Computed values

When monoclinic HfTiTe4 in #12 is calculated with r2SCAN, the DOS within ~0.2 eV of E_F is 0.319 states/eV per atom. When hexagonal Ru9Al in #187 is calculated with N12, the DOS within ~0.2 eV of E_F is 0.816 states/eV per atom. We ran MS-PBEl on tetragonal Sr2IrCoSi2 in #115 and found that its DOS within ~0.2 eV of E_F is 0.515 states/eV per atom. We ran LAK on hexagonal Ta2Nb2VN5 in #187 and found that its DOS within ~0.2 eV of E_F is 0.042 states/eV per atom.